First-principles data

1. WMo3S4Se4 (P3m1), -1% biaxial strain in the (0001) plane: PBE+D3(BJ) calculated band gap E_g 0.59 eV